DFT results

formula & case & functional & remark & activation barrier relative to the adsorbed state [eV] & ΔE‡ measured from the infinitely separated reactants [eV] & reverse barrier height with respect to the products in their adsorbed state [eV] & energetic span of the reaction path, desorption included (largest rise from any state to a later one) [eV] \\
\hline
α-cristobalite SiO$_{2}$(101) with single silanols (one OH per surface Si) at 4.9 per nm² & reaction O-Cu(dmap)* + H2O → O-Cu(OH)* + Hdmap (co-reactant's ligand exchange; following O-H* + Cu(dmap)2 → O-Cu(dmap)* + Hdmap; the grafted Cu is bonded to one O and one OH of the surface; dmap = 1-dimethylamino-2-propoxo), slab model with a 1.63 nm² lateral cell & rev-vdW-DF2//r²SCAN+rVV10 & r2SCAN+rVV10 missed its lab check on barriers; the reference surface relaxed to a lower form & 0.91 & 0.21 & 0.36 & 2.03 \\